1. AlPO4 (I4/m): r2SCAN meta-GGA ρ 2.61 g/cm3, energy above the convex hull of competing phases 318 meV atom⁻¹, cohesive energy 5.60 eV per atom; vs measured: AlPO4 (P3121): density = 2.57 g/cm³ (printed as specific gravity)
2. Ag2ScSbO5 (C2): r²SCAN+rVV10 ρ 6.31 g/cm3, energy above the convex hull of competing phases 134 meV atom⁻¹, cohesive energy 4.73 eV per atom
3. Co3V5Y (R-3m): r2SCAN meta-GGA ρ 6.55 g/cm3, energy above the convex hull of competing phases 267 meV atom⁻¹, cohesive energy 4.51 eV per atom, D(E_F) 0.81 per eV per atom
4. YScZrO5 (P-1): r2SCAN meta-GGA ρ 4.97 g/cm3, cohesive energy 7.28 eV per atom
5. VPO5 (vanadyl phosphate) (P21/m), ISPIN = 1: r2SCAN meta-GGA ρ 2.91 g/cm3, cohesive energy 5.42 eV per atom
6. LaCs2F5 (Pnma): r2SCAN meta-GGA ρ 4.76 g/cm3, energy above the convex hull of competing phases -6 meV atom⁻¹, cohesive energy 4.92 eV per atom
7. Bi2Zn2Mn3In4Te8 (P-3m1): r²SCAN+rVV10 ρ 5.90 g/cm3, energy above the convex hull of competing phases 93 meV atom⁻¹, cohesive energy 2.95 eV per atom, D(E_F) 0.04 per eV per atom
8. TiSnWO7 (P21): r²SCAN+rVV10 ρ 6.64 g/cm3, energy above the convex hull of competing phases 24 meV atom⁻¹, cohesive energy 6.18 eV per atom
9. MnSr2S3 (Pnma): r2SCAN meta-GGA ρ 3.75 g/cm3, cohesive energy 4.61 eV per atom
10. NaHgIn3Sb4 (P-43m): r²SCAN+rVV10 ρ 6.02 g/cm3, energy above the convex hull of competing phases 67 meV atom⁻¹, cohesive energy 2.50 eV per atom, D(E_F) 0.00 per eV per atom
11. Sn4Pd15Y (P4/mmm): r2SCAN meta-GGA ρ 11.01 g/cm3, energy above the convex hull of competing phases 2 meV atom⁻¹, cohesive energy 4.49 eV per atom, D(E_F) 0.13 per eV per atom
12. Sc2Ba2Te5 (C2/m): r2SCAN meta-GGA ρ 5.06 g/cm3, energy above the convex hull of competing phases 71 meV atom⁻¹, cohesive energy 4.30 eV per atom
13. Y2Sr3Ge3O12 garnet: r2SCAN meta-GGA ρ 5.01 g/cm3, energy above the convex hull of competing phases -42 meV atom⁻¹, cohesive energy 5.87 eV per atom
14. MoAl3O6 (R-3): r²SCAN+U ρ 4.81 g/cm3, energy above the convex hull of competing phases 87 meV atom⁻¹
15. Cr4La4O11 (Pm): r²SCAN+U ρ 6.62 g/cm3, energy above the convex hull of competing phases 64 meV atom⁻¹
16. Ga2RuO5 (P2/m): r2SCAN meta-GGA ρ 6.33 g/cm3, energy above the convex hull of competing phases 36 meV atom⁻¹, cohesive energy 4.99 eV per atom, D(E_F) 0.15 per eV per atom
17. PrEuTiO4 (P-1): r²SCAN+U ρ 6.94 g/cm3, energy above the convex hull of competing phases 21 meV atom⁻¹
18. ZrMnP2S (Pbcm): r²SCAN+rVV10 ρ 4.63 g/cm3, energy above the convex hull of competing phases 231 meV atom⁻¹, cohesive energy 4.83 eV per atom, D(E_F) 0.20 per eV per atom
19. FeBiO4 (I41md): r²SCAN+U ρ 7.49 g/cm3, energy above the convex hull of competing phases 43 meV atom⁻¹
20. Sn2Zr (Cmcm): r2SCAN meta-GGA ρ 7.87 g/cm3, cohesive energy 4.49 eV per atom, D(E_F) 0.279 per eV per atom
21. NbGd2O5 (P21/c): r2SCAN meta-GGA ρ 7.30 g/cm3, energy above the convex hull of competing phases 87 meV atom⁻¹, cohesive energy 6.95 eV per atom
22. Mn2RhH4Br (P-4m2): r²SCAN+rVV10 ρ 4.31 g/cm3, energy above the convex hull of competing phases 180 meV atom⁻¹, cohesive energy 3.13 eV per atom
23. TiPdO2 (Cmcm): r²SCAN+U ρ 6.09 g/cm3, energy above the convex hull of competing phases 139 meV atom⁻¹, D(E_F) 0.33 per eV per atom
24. rocksalt scandium monosulfide: r²SCAN+rVV10 ρ 3.65 g/cm3, cohesive energy 5.80 eV per atom, D(E_F) 0.503 per eV per atom; vs measured: density = 3.59 g/cm³ (pycnometry)